First-principles data

formula & space group & system & functional & result \\
\hline
V3Ru & Immm, No. 71 & - & hybrid DFT (HSE06) & frequency of the lowest Γ-point optical mode (negative values denote imaginary frequencies) 197.4 cm⁻¹ \\
Sr2HfPtO6 & C2/m, No. 12 & -1.5% (001) biaxial strain & DFT (r2SCAN) & frequency of the lowest Γ-point optical mode (negative values denote imaginary frequencies) 72.09 cm⁻¹; mean electronic dielectric constant ε∞ 5.109; direction-averaged n(0) 2.260 \\
MnGaSi & I4/mmm & - & PET-OMat-S (machine-learned potential) & frequency of the lowest Γ-point optical mode (negative values denote imaginary frequencies) 79.84 cm⁻¹ \\
AgCr2BiF8 & I422, No. 97 & - & DFT (r2SCAN) & frequency of the lowest Γ-point optical mode (negative values denote imaginary frequencies) 62.84 cm⁻¹ \\
Ta2W3Ni & R-3m, No. 166 & - & DFT-PBEsol & frequency of the lowest Γ-point optical mode (negative values denote imaginary frequencies) 80.48 cm⁻¹ \\
SbAsN6 & R3, No. 146 & - & BLYP+D3(BJ)+SOC & frequency of the lowest Γ-point optical mode (negative values denote imaginary frequencies) 119.6 cm⁻¹ \\
CMo2 & P-3m1, No. 164 & +0.75% (10-10) biaxial strain & DFT-PBEsol & frequency of the lowest Γ-point optical mode (negative values denote imaginary frequencies) 194.6 cm⁻¹ \\
MgCdSSe & Pmm2 & at 1.5 GPa & DFT-PBEsol & frequency of the lowest Γ-point optical mode (negative values denote imaginary frequencies) 58.16 cm⁻¹; direction-averaged lattice contribution to the thermal conductivity at room temperature 6.984 W/mK; mean phonon thermal conductivity κph at room temperature, excluding phonon-isotope scattering 7.177 W/mK \\
SrInGeH & P3m1 & - & HISS & frequency of the lowest Γ-point optical mode (negative values denote imaginary frequencies) 98.81 cm⁻¹ \\
Zr3AgZn2 & P4/mmm, No. 123 & - & DFT-PBEsol & frequency of the lowest Γ-point optical mode (negative values denote imaginary frequencies) 77.83 cm⁻¹ \\
TaVWRu & P4mm, No. 99 & -1.5% uniaxial strain parallel to [110] & hybrid DFT (HSE06) & frequency of the lowest Γ-point optical mode (negative values denote imaginary frequencies) 120.2 cm⁻¹ \\
TiTe & I41md, No. 109 & - & DFT-PBEsol & frequency of the lowest Γ-point optical mode (negative values denote imaginary frequencies) 114.3 cm⁻¹ \\